PBE gives tetragonal AlGa2As3 (aluminum gallium arsenide) (I-4m2, tetragonal) a lattice constant a of 4.077 Å and a lattice constant c of 17.23 Å. PBEsol gives PdSeS (P21/c) a lattice constant a of 5.702 Å, a lattice constant b of 7.358 Å, a lattice constant c of 5.632 Å, a density of 6.113 g/cm³, a mean distance to the nearest neighbour of 2.281 Å and a β of the conventional cell of 90.56 °. PBEsol predicts that LiCuIn2Se4 (I-4) has a lattice constant a of 5.828 Å and a lattice constant c of 11.72 Å. PBE predicts that oxygen-site arsenic (6-fold site) in A-type Y2O3 (P-3m1, trigonal) (under +1% of biaxial strain in the (0001) plane, 1 in 18) has a lattice constant a of 3.705 Å, a lattice constant c of 6.047 Å, a mean distance from the doped site to its 6 nearest neighbours of 2.787 Å and a change in volume per atom of 3.594 %. PBE predicts that Zr substituting for In (site 1 of 2) in Y2Sc3In2N7 (Imm2) (1 in 4) has a lattice constant a of 3.303 Å, a lattice constant b of 4.723 Å, a lattice constant c of 23.00 Å, a mean distance from the doped site to its 6 nearest neighbours of 2.276 Å and a change in volume per atom of -0.547 %. PBE+D3(BJ) gives selenium-site chlorine in hexagonal MoNbS2Se2 (P-6m2, hexagonal) (1 in 8) a lattice constant a of 3.267 Å, a lattice constant c of 12.36 Å, a mean distance from the doped site to its 3 nearest neighbours of 2.527 Å and a change in volume per atom of -0.447 %. rev-vdW-DF2 predicts that monoclinic WMoO6 (tungsten molybdenum oxide) (Pm, monoclinic) has a lattice constant a of 3.842 Å, a lattice constant b of 3.740 Å and a lattice constant c of 7.291 Å. PBE predicts that tetragonal GaAl3P2Sb2 (P-4m2, tetragonal) has a lattice constant a of 4.153 Å and a lattice constant c of 11.64 Å.